DFT results

mu-Co7Ta6, Zn on the Co site (Zn_Co) (6-fold site), 1 in 28 | optPBE-vdW | mean density of states in a window of roughly ±0.4 eV centred on E_F 1.139 states/eV per atom
AgCuK2Te2 (P-6m2, hexagonal), Pb on the Ag site (Pb_Ag), 1 in 4 | Hartree-Fock (remark: doubtful: a missing or small moment may come from starting with too little spin, or none) | total magnetic moment per cell 0.000 μ_B | maximum local spin moment 0.000 μ_B
AlPt7 (Fm-3m, cubic), Ge on the Al site (Ge_Al), 1 in 4 | BEEF-vdW | mean density of states in a window of roughly ±0.4 eV centred on E_F 1.044 states/eV per atom
BiS3Sb3Te3 (Pm, monoclinic) | r2SCAN | conduction-band effective mass 0.21 m₀
Mo3NZn2 (P4132, cubic), (001) surface plane, 5.0 Å film | r2SCAN | work function 4.1 eV
ordered CdS0.2Te0.8 (Cm, monoclinic), (010) surface plane, 6.8 Å film | r²SCAN+D4 | electron affinity (EA) 3.7 eV
CuSr2 (I4/mcm, tetragonal) | PET-OMat-S (machine-learned potential) | average volume per atom 35 Å³ per atom
Ge2IrTi2 (P4/mnc, tetragonal) | r2SCAN | average volume per atom 15 Å³ per atom
C2Mn3PtV2 (Cm, monoclinic) | r2SCAN (remark: doubtful) | mean density of states in a window of roughly ±0.4 eV centred on E_F 0.625 states/eV per atom | spin polarization around the Fermi energy 2.70 % | shear modulus (VRH average) 103.5 GPa | modulus of elasticity (Hill average) 237.8 GPa | maximum local spin moment 2.770 μ_B | Poisson's ratio (Voigt–Reuss–Hill average) 0.149
BrF6K (R-3m, rhombohedral) | HSE06 | calculated bandgap energy 5.2 eV
Pt5SnSb (P4/mmm), neutral Pt vacancy (12-fold site), 28-atom cell | HSE06 | mean density of states in a window of roughly ±0.4 eV centred on E_F 0.267 states/eV per atom
S7TeVW3 (P1, triclinic), Sb on the W site (Sb_W) (next to 6 S), 1 in 6 | BEEF-vdW | mean density of states in a window of roughly ±0.4 eV centred on E_F 0.296 states/eV per atom
Cl2Ti (R3m, rhombohedral), 2D sheet, 2 layers | LDA (VWN) | calculated direct gap E_g,dir 1.114 eV
Cu2Sn4Sr3 (C2/m, monoclinic) | PET-MAD-S 1.6 (machine-learned potential) | K_0 42 GPa
ScZr8 (P6/mmm, hexagonal), (10-10) surface plane, 7.4 Å film | r2SCAN | work function 4.2 eV
UFe3B2 (P6/mmm), neutral U vacancy, 36-atom cell, from the pure elements | MACE-MPA-0 (machine-learned potential) | formation energy E_f 3.4 eV